Calculated properties

r2SCAN+rVV10 gives a free-standing (101) film of 8 cation layers cut from polar orthorhombic (Pca21) Hf0.5Zr0.5O2 (polar axis c, Hf and Zr in alternate planes, 1×2 cell, with 3 × (OH⁻ added on the positive face and H⁺ added on the negative face) per 74 Å² cell) (remark: not checked against measurements) an effective coordination number in cation layer 1 (counted from the polarization's positive face) of 5.4, an effective coordination number in cation layer 2 (counted from the polarization's positive face) of 7.0, an effective coordination number in cation layer 3 (counted from the polarization's positive face) of 6.9, an effective coordination number in cation layer 4 (counted from the polarization's positive face) of 6.7, an effective coordination number in cation layer 5 (counted from the polarization's positive face) of 6.7 and an effective coordination number in cation layer 6 (counted from the polarization's positive face) of 6.7.

r2SCAN+rVV10 predicts that an unsupported 5-cation-layer (111) slab cleaved from ferroelectric o-HfO2 (Pca21) (3 adsorbed H2O per face in a 45 Å² cell, negative face given 1 H⁺ taken from the positive face, polar direction c) (remark: not checked against measurements) has an effective coordination number in cation layer 1 (counted from the polarization's positive face) of 6.5, an effective coordination number in cation layer 2 (counted from the polarization's positive face) of 6.7, an effective coordination number in cation layer 3 (counted from the polarization's positive face) of 6.8, an effective coordination number in cation layer 4 (counted from the polarization's positive face) of 6.8 and an effective coordination number in cation layer 5 (counted from the polarization's positive face) of 6.7.

r2SCAN+rVV10 predicts that a free-standing (100) film of 4 cation layers cut from polar orthorhombic (Pca21) ZrO2 (polar axis c, with 2 × (O replaced by 2 F) on each face per 26 Å² cell) (remark: not checked against measurements) has an effective coordination number in cation layer 1 (counted from the surface, mean of both faces) of 6.5 and an effective coordination number in cation layer 2 (counted from the surface, mean of both faces) of 6.8.